Simulation summary

We ran r2SCAN on the (100) surface of Pd8Au (space group I4/mmm) (4.1 Å film) and found that its γ_surf is 1.8 J/m^2. We ran HSE06 on the HgGeSe (100) surface (space group Pmn21, orthorhombic) (11.6 Å film) and found that its ionization potential (IP) is 4.7 eV. When the tetragonal barium yttrium tantalate (100) surface (8.9 Å film) is calculated with r²SCAN+D3(BJ)-ATM, the E_vac − E_CBM is 1.9 eV. We ran PBEsol on an In atom occupying a Hf lattice site in BaHfN2 (space group P4/nmm, tetragonal) (1 in 8) (remark: doubtful) and found that its M_tot per cell is 0.225 Bohr magnetons and its largest local spin magnetic moment μ_spin is 0.050 Bohr magnetons. When Au substituting for Cu in Zr2CuS4 (space group I41/amd) (1 in 4) is calculated with WC (remark: doubtful: it includes the strain energy of another functional's geometry), the substitutional energy is 1.1 eV. We ran MACE-MPA-0 (machine-learned potential) on Fe6PdPt3Ni4 (space group P1, triclinic) and found that its compression modulus is 184 GPa. When the (010) surface of Ag2AlTe3 (space group Cc) (6.6 Å film) is calculated with HISS (remark: doubtful: it includes the strain energy of another functional's geometry), the γ_surf is 0.4 J/m^2. When HfMn2O3 (space group P-62c, hexagonal) is calculated with SOGGA11, the electronic density of states near the Fermi level (within about 0.4 eV) is 0.485 states/eV per atom, the spin polarization near EF is -6.63 %, the largest local spin magnetic moment μ_spin is 3.633 Bohr magnetons and the HfO–MnO mixing energy (P-62m endmembers as reference) is -207.7 meV/atom. We ran PBEsol on a (0001) surface slab of Rh2Co (about 13 Å thick ({111} on the underlying cubic axes), with Ru for the outermost Rh) and found that its nearest-neighbor distance averaged over all atoms is 2.541 Å, its thickness t measured between outermost atomic centres is 10.33 Å and its distance from a substituted site to the nearest host atom in the film is 2.615 Å. When a (11-20) slab of palladium monotelluride (PdTe) (space group R3m, rhombohedral) (5.5 Å film) is calculated with r²SCAN+rVV10, the WF is 5.0 eV. When ZrAuIn (space group P63mc, hexagonal) is calculated with PET-OMAD-S (machine-learned potential), the heat of formation is -0.5 eV atom⁻¹. When the neutral Fe vacancy in cubic perovskite strontium ferrate(IV) (space group Pm-3m, cubic) (35-atom cell) is calculated with PBEsol+DMFT, the maximum dynamically screened moment of a d shell in the paramagnetic state is 3.156 Bohr magnetons and the max. d-shell μ_inst is 3.391 Bohr magnetons. When the TlCdSbBr6 (11-20) surface (space group P312, trigonal) (7.1 Å film) is calculated with rev-vdW-DF2, the computed energy band gap is 3.1 eV. When Ga2SiSe (space group I-42d, tetragonal) is calculated with GW (G0W0 from r²SCAN), the computed energy band gap is 1.9 eV. When P substituting for S (site 6 of 8) in TiSn3S8 (space group P3m1) (1 in 24) is calculated with rVV10 (remark: doubtful: the moment doesn't fit the electron count, so bands are partly filled on this k-mesh), the M_tot per cell is 0.749 Bohr magnetons and the largest local spin magnetic moment μ_spin is 0.203 Bohr magnetons. When the Hf5Zn (110) surface (space group P4/mmm, tetragonal) (4.4 Å film) is calculated with HSE06, the computed energy band gap is 0.0 eV. When the NiCu (001) surface (space group I41/amd, tetragonal) (12.2 Å film) is calculated with PET-OMat-S (machine-learned potential), the γ_surf is 2.1 J/m^2. When VPtS4 (space group C2/m, monoclinic) is calculated with v2-sregTM, the electronic density of states near the Fermi level (within about 0.4 eV) is 0.336 states/eV per atom, the spin polarization near EF is 51.79 % and the largest local spin magnetic moment μ_spin is 1.092 Bohr magnetons. When the (11-20) surface of Al4N3P (space group P3m1) (6.5 Å film) is calculated with optB88-vdW, the ionization potential (IP) is 5.1 eV. We ran r2SCAN on the neutral Rh vacancy in MgRh2Si (space group Cmcm, orthorhombic) (24-atom cell) and found that its electronic density of states near the Fermi level (within about 0.4 eV) is 0.467 states/eV per atom. We ran PBEsol on the neutral Ta vacancy in TaPd5Zn4 (space group P4/mmm, tetragonal) (40-atom cell) and found that its electronic density of states near the Fermi level (within about 0.4 eV) is 0.334 states/eV per atom. When the Y2SnN (10-10) surface (space group P63/mmc, hexagonal) (15.1 Å film) is calculated with HSE06, the WF is 3.3 eV. When the neutral O vacancy (site 5 of 6) in Ca4LuB3O10 (space group Cm, monoclinic) (36-atom cell) is calculated with HSE06, the computed largest energy gap near the Fermi level is 3.592 eV and the computed energy separation between the highest filled and lowest empty states is 3.592 eV. When a Hg atom occupying an Al lattice site in MgZrRhAl (space group F-43m, cubic) (1 in 8) is calculated with r2SCAN, the unit cell dimension a is 6.451 Å, the average bond length at the dopant site (8 nearest neighbors) is 2.848 Å and the atomic volume change ΔΩ/Ω0 is 0.997 %.